Computed values

When tetragonal CdHfRh4Zn2 (#123) is calculated with GGA-PBEsol, the energy of formation is -0.56 eV per atom.
When tetragonal BaRu2AsP (#107) is calculated with r2SCAN-L, the density of states within about 0.2 eV of the Fermi level is 0.364 states/eV per atom.
We ran r²SCAN on Cd3Mg2S3Te2 (I-4m2) and found that its lowest optical phonon at the zone centre (negative if imaginary) is 35.73 cm⁻¹.
When inverse Heusler Mn2CoAl (F-43m) is calculated with r²SCAN (remark: doubtful), the volume is 13.0 Å³ per atom.
We ran HSE03 on tetragonal BePbN2 (#122) and found that its computed band gap is 1.01 eV.
When trigonal CoAu2In2 (#156) is calculated with DFT-LDA, the net moment is 0.17 μB per atom.
We ran r²SCAN on monoclinic SbGa3Se4Te2 (#8) (+0.8% axial strain in the [100] direction) and found that its lattice constant a is 13.59 Å, its lattice constant b is 3.983 Å, its lattice constant c is 12.96 Å, its density is 4.985 g/cm³, its mean distance to the nearest neighbour is 2.464 Å and its shortest distance from Ga to its first shell of neighbours is 2.380 Å.
We ran rVV10 on C6F8O4 (P-1) and found that its volume is 11.9 Å³ per atom.
When LiAgC2N2 (R-3m) is calculated with PET-MAD-S 1.6 (machine-learned potential), the energy of formation is -0.05 eV per atom.
We ran r²SCAN on MnIr4CuAl2 (P4/mmm) (on the lattice of MnIr4CuGa2) and found that its mean distance to the nearest neighbour is 2.599 Å and its mean distance from the Al site to its 8 nearest neighbours is 2.604 Å.
We ran PET-MAD-S 1.6 (machine-learned potential) on orthorhombic W3Ru3AgAl (#25) and found that its lowest optical phonon at the zone centre (negative if imaginary) is 95.84 cm⁻¹.
We ran rMS-RPBEl on CoNiCu (P3m1) (at 8 GPa) and found that its net moment is 0.79 μB per atom.